Computed values

| Crystal | Space group | Case | Functional | Remark | Result |
|---|---|---|---|---|---|
| low-density a-InGaZnO4 (ρ = 4.75 g/cm³) | - | O atom (bonded to 2 In and 1 Ga; 3.03 Å from the defect) at an O vacancy (charge +2; the missing O was bonded to 2 In and 1 Ga; nearest metals In at 1.9 Å, In at 2.5 Å, Ga at 2.7 Å, Ga at 3.4 Å and In at 3.8 Å) | LAK on r2SCAN geometries | such values missed their lab check; a learned potential made the glass | C_Q(¹⁷O) 4.48 MHz |
| a-SiO2 terminated by OH at an areal density of 4.1 nm⁻² | - | band of the O-H stretch of hydrogen-bonded OH bonded to Si (the lower in wavenumber of 2 such; one mode per cell) at the reacting site before the step O-H* + Hf(NEtMe)4 → O-Hf(NEtMe)3* + HNEtMe, 1.5 nm² surface cell | rev-vdW-DF2 | one small patch, and a learned potential made the glass | average length of the bonds undergoing the stretching vibration 0.992 Å |
| wurtzite GaN with La on 8.33% of the cation sites | - | (0001) film at +2% biaxial strain, one quasi-random Ga44La4N48 cell | r2SCAN+rVV10 | - | effective coordination of Ga atoms 4.0; d_mean(Ga), bond length 1.974 Å; effective coordination of La atoms 4.2; d_mean(La), bond length 2.353 Å; effective coordination of N atoms 3.8; d_mean(N), bond length 1.980 Å |
| acid hydrolysis of the Si–Cl bond in SiH(SiH3)2–Cl (a cluster model of halogen-etched silicon) by H3O⁺ in aqueous solution | - | 3 additional explicit water molecules, 1 M etchant, direct pathway without adduct formation | ωB97M-V/SMD//B3LYP-D4 | this method missed its lab check; probably too high, as the hydronium must stay beside the bond | gas-phase electronic contribution to the activation free energy at 25 °C 91.8 kJ mol⁻¹; implicit-solvent correction to the activation free energy at 25 °C -66.4 kJ mol⁻¹; ΔZPE term of the free-energy barrier ΔG‡ at 25 °C 15.2 kJ mol⁻¹; thermal correction to ΔH‡ at 25 °C (ZPE not included) -4.4 kJ mol⁻¹; -TΔS term in the Gibbs free energy barrier at 25 °C 63.2 kJ mol⁻¹ |
| surface reaction TaI(ads) → Ta(ads) + I(ads) on Al-terminated Al3Ta(110) | - | - | rev-vdW-DF2 | this method puts whole depositions too far uphill | ΔE of reaction with adsorbates at infinite separation 0.67 eV |
| the gas-phase dissociative ionization e⁻ + SiMe3(nPr) → SiMe2(nPr)⁺ + CH3 + 2 e⁻ | - | - | CCSD(T)//ωB97X-D3(BJ) | not checked against measurements | thermochemical threshold E_th(0 K) 10.02 eV |
| monoclinic HfO2 | P21/c | Ti on Hf's site, charge -2, spin 1, about C1 symmetry, nucleus: Hf with 7 O at 1.97 to 2.29 Å, 3.92 Å from the atom with the most spin | DD-PBE0 on HSE06 geometries | hardly checked against measurements for such a metal; the isotropic part lacks core polarization | isotropic hyperfine coupling constant of ¹⁷⁷Hf 2.20 MHz; axial part (A∥ − A_iso)/2 of the ¹⁷⁷Hf hyperfine tensor -0.15 MHz |
| gas-phase reaction BH2(OMe) → BH3 + HCHO | - | - | ωB97M-V | - | imaginary frequency of the transition state (absolute value) 322 cm⁻¹; breaking C-H bond length in the transition state 2.175 Å; breaking B-O bond length in the transition state 1.878 Å; B···H separation in the TS structure for the nascent bond 1.213 Å |